Calculated properties

[ωB97M-V//ωB97X-D3(BJ)] gaseous HfO, name: hafnium monoxide: Hf 6s share of the orbital emptied by vertical ionization = 85 %, Hf 5d share of the orbital emptied by vertical ionization = 9 %, share of the orbital emptied by vertical ionization that lies outside the free atoms' occupied shells = 4 %, root-mean-square radius of the orbital emptied by vertical ionization = 1.9 Å
[ωB97M-V//ωB97X-D3(BJ)] gaseous HfCl2, name: hafnium dichloride: Hf 6s share of the orbital emptied by vertical ionization = 58 %, Hf 5d share of the orbital emptied by vertical ionization = 37 %, share of the orbital emptied by vertical ionization that lies outside the free atoms' occupied shells = 4 %, root-mean-square radius of the orbital emptied by vertical ionization = 1.7 Å
[ωB97M-V//ωB97X-D3(BJ)] gaseous Hf(OEt)2, name: diethoxohafnium: Hf 6s share of the orbital emptied by vertical ionization = 69 %, Hf 5d share of the orbital emptied by vertical ionization = 24 %, share of the orbital emptied by vertical ionization that lies outside the free atoms' occupied shells = 4 %, root-mean-square radius of the orbital emptied by vertical ionization = 1.9 Å
[ωB97M-V//ωB97X-D3(BJ)] gaseous HfOBr, name: bromooxohafnium: Hf 6s share of the orbital emptied by vertical ionization = 62 %, Hf 5d share of the orbital emptied by vertical ionization = 24 %, share of the orbital emptied by vertical ionization that lies outside the free atoms' occupied shells = 10 %, root-mean-square radius of the orbital emptied by vertical ionization = 1.8 Å
[ωB97M-V//ωB97X-D3(BJ)] gaseous HfCl(OMe), name: chloro(methoxo)hafnium (remark: the spin-orbit correction may lower a closed shell slightly too much): Hf 6s share of the orbital emptied by vertical ionization = 65 %, Hf 5d share of the orbital emptied by vertical ionization = 30 %, root-mean-square radius of the orbital emptied by vertical ionization = 1.8 Å